Compound; Space group; System; Functional; Computed lowest direct band-gap energy E_dir [eV]
F; Cmce; at 3 GPa; DD-r2SCANH; 11.80
Sr₅SeS₃Te; #8; -; r2SCAN; 2.829
CuAu-ordered GaAlAs2; P-4m2; at 2 GPa; r2SCAN; 1.672
Zn₃CdBi₂P₂N₈; #1; with the lattice vectors of Zn₃CdIn₂P₂N₈; PBEsol; 1.763